MACE-MPA-0 (machine-learned potential) run on monoclinic Zr₂TiNbSi₄ in Pm finished: volume = 16.4 Å³/atom
DFT-LDA run on trigonal MgAl₂PbO₆ in P3̄m1 (remark: doubtful: it includes the strain energy of another functional's geometry) finished: formation energy = -2.45 eV/atom